Formula & Symmetry & System & Functional & Remark & Result & observed \\
\hline
Fe2Co3Ge & P-3m1 & (10-14) surface & RPBE & - & work function 4.58 eV & - \\
CdO3V & Pnma & - & r2SCAN & - & density 5.23 g/cm³; energy above competing phases -2 meV/atom; cohesive energy 4.98 eV/atom & - \\
CaCd7O8 & P-6m2 & - & HSE06 & - & theoretical band gap 1.33 eV & - \\
FeO & C2/m & - & HSE06 & - & formation energy -1.53 eV per atom & FeO (wüstite, Fm-3m): formation enthalpy = -272 kJ/mol, or -1.41 eV/atom (298.15 K, actual composition about Fe0.95O) \\
NbRb3Se2Te2 & Fmm2 & (001) surface plane & r²SCAN+rVV10 & may be polar & surface energy 0.33 J/m² & - \\
Lu2RhTl & P4/mmm & - & r²SCAN+rVV10 & - & formation energy -0.70 eV per atom & - \\
Ge2Pd5 & C2/c & nitrogen at an interstitial site (N_i) & r2SCAN & with the framework broken & binding energy of one added N atom -2.42 eV & - \\
Fe6Sn23 & Fm-3m & (111) surface & r2SCAN & - & adsorption energy of whole CO2 in r2SCAN -0.08 eV & - \\